Calculated properties

Crystal	Case	Theory	Remark	Result
adsorption layer of NH on the (10-11) facet of hexagonal MoSi2 with silicon termination	1.07 nm² surface supercell	optB88-vdW//rev-vdW-DF2	not checked against measurements; the surface itself rearranges; lies above a mixture of thinner and denser layers in rev-vdW-DF2	mean formation energy per adsorbate at 14.1 per nm², against NH3(g) and H2(g) -0.46 eV
Si-terminated IrSi(011) bearing a CH3C adlayer (axes b < a < c)	1.57 nm² surface supercell	r2SCAN+rVV10//rev-vdW-DF2	not checked against measurements; the surface itself rearranges	mean formation energy per adsorbate at 3.8 per nm², against CH4(g) and H2(g) 2.33 eV; mean formation energy per adsorbate at 5.1 per nm², against CH4(g) and H2(g) 2.28 eV; mean formation energy per adsorbate at 6.4 per nm², against CH4(g) and H2(g) 2.30 eV; mean formation energy per adsorbate at 7.6 per nm², against CH4(g) and H2(g) 2.53 eV; mean formation energy per adsorbate at 8.9 per nm², against CH4(g) and H2(g) 2.72 eV; mean formation energy per adsorbate at 9.5 per nm², against CH4(g) and H2(g) 2.90 eV
Si-terminated NiSi2(111) with an adlayer of SiF	1.15 nm² surface supercell	r2SCAN+rVV10//rev-vdW-DF2	not checked against measurements	mean energy of formation per adspecies at a surface density of 0.9 nm⁻², relative to HF(g), SiH4(g) and H2(g) -1.00 eV; mean energy of formation per adspecies at a surface density of 5.2 nm⁻², relative to HF(g), SiH4(g) and H2(g) -1.60 eV; mean energy of formation per adspecies at a surface density of 7.8 nm⁻², relative to HF(g), SiH4(g) and H2(g) -1.39 eV; mean energy of formation per adspecies at a surface density of 10.4 nm⁻², relative to HF(g), SiH4(g) and H2(g) -1.29 eV; mean energy of formation per adspecies at a surface density of 12.2 nm⁻², relative to HF(g), SiH4(g) and H2(g) -1.11 eV
SiF on Ir(111)	1.03 nm² surface supercell	optB88-vdW//rev-vdW-DF2	the surface itself rearranges; at best metastable in rev-vdW-DF2; lies above a mixture of thinner and denser layers in rev-vdW-DF2	mean energy of formation per adspecies at a surface density of 14.5 nm⁻², relative to HF(g), SiH4(g) and H2(g) -1.78 eV
CN adsorbed on Hf/N-terminated HfN(100)	1.03 nm² surface supercell	RPBE//rev-vdW-DF2	not checked against measurements	mean energy of formation per adspecies at a surface density of 8.8 nm⁻², relative to CH4(g), NH3(g) and H2(g) 2.65 eV; mean energy of formation per adspecies at a surface density of 11.7 nm⁻², relative to CH4(g), NH3(g) and H2(g) 3.28 eV
(111) face of nickel bearing a layer of surface-bound Me-amd	1.32 nm² cell, Me-amd: N,N'-dimethylacetamidinate	r2SCAN+rVV10//rev-vdW-DF2	not checked against measurements	mean energy of formation per adspecies at a surface density of 0.8 nm⁻², relative to CH4(g), NH3(g) and H2(g) 3.33 eV; mean energy of formation per adspecies at a surface density of 1.5 nm⁻², relative to CH4(g), NH3(g) and H2(g) 3.38 eV; mean energy of formation per adspecies at a surface density of 2.3 nm⁻², relative to CH4(g), NH3(g) and H2(g) 3.43 eV
N(ads) layer on Si/Ti-terminated TiSi2(131) (C54 structure with a < b < c)	1.11 nm² surface supercell	r2SCAN+rVV10//rev-vdW-DF2	not checked against measurements; the surface itself rearranges; lies above a mixture of thinner and denser layers in rev-vdW-DF2; may be far too high, as forms that rebuild the surface were set aside	average formation energy per adsorbate at a coverage of 15.4 nm⁻², relative to gas-phase N2 -1.32 eV
atomic Si adlayer on Ni/Si-terminated NiSi(111)	1.16 nm² surface supercell	RPBE//rev-vdW-DF2	not checked against measurements	mean formation energy per adsorbate at 0.9 per nm², against SiH4(g) and H2(g) -0.48 eV; mean formation energy per adsorbate at 2.6 per nm², against SiH4(g) and H2(g) -0.46 eV; mean formation energy per adsorbate at 13.0 per nm², against SiH4(g) and H2(g) 0.02 eV
Al3Ta(110)-Al surface carrying an atomic I adlayer	1.4 nm² surface supercell	r2SCAN+rVV10//rev-vdW-DF2	not checked against measurements; at best metastable in rev-vdW-DF2; may be far too high, as forms that rebuild the surface were set aside	average formation energy per adsorbate at a coverage of 7.9 nm⁻², relative to gas-phase I2 -1.26 eV
an adlayer of CH3O on Al-terminated γ-TiAl(110)	1.37 nm² cell	r2SCAN+rVV10//rev-vdW-DF2	not checked against measurements; the surface itself rearranges; may be far too high, as forms that rebuild the surface were set aside; the slab's lower magnetic state isn't used	mean energy of formation per adspecies at a surface density of 12.4 nm⁻², relative to CH4(g), H2O(g) and H2(g) 0.22 eV
an adlayer of CH3C on Si-terminated TaSi2(10-12)	1.53 nm² cell	r2SCAN+rVV10//rev-vdW-DF2	not checked against measurements; the surface itself rearranges	mean formation energy per adsorbate at 7.9 per nm², against CH4(g) and H2(g) 2.10 eV; mean formation energy per adsorbate at 8.5 per nm², against CH4(g) and H2(g) 2.21 eV; mean formation energy per adsorbate at 9.8 per nm², against CH4(g) and H2(g) 2.42 eV; mean formation energy per adsorbate at 10.5 per nm², against CH4(g) and H2(g) 2.55 eV
an adlayer of atomic O on Al/Rh-terminated RhAl(110)	1.01 nm² cell	RPBE//rev-vdW-DF2	not checked against measurements; the surface itself rearranges; at best metastable in rev-vdW-DF2; may be far too high, as forms that rebuild the surface were set aside	average formation energy per adsorbate at a coverage of 15.8 nm⁻², relative to gas-phase O2 -2.00 eV